First-principles data

Co4Fe8O30P3V3 in C2, no. 5 | r2SCAN+U | average volume per atom: 12 Å³/atom
Be2CdO3 in R-3c, no. 167 | r2SCAN | average volume per atom: 12 Å³/atom
CaK3Te7Y3 in R3m, no. 160 | r2SCAN+rVV10 | average volume per atom: 35 Å³/atom
Al2B in P-3m1, no. 164 | r2SCAN | average volume per atom: 12 Å³/atom
Ba3MoOSe4 in P-1 | r2SCAN | average volume per atom: 31 Å³/atom
Mo2N6W in P3m1, no. 156 | r2SCAN | average volume per atom: 9 Å³/atom
LaHfFe2 in Pmmn | r2SCAN | average volume per atom: 21 Å³/atom
FIn2Li3Se4 in Cm, no. 8 | r2SCAN | average volume per atom: 23 Å³/atom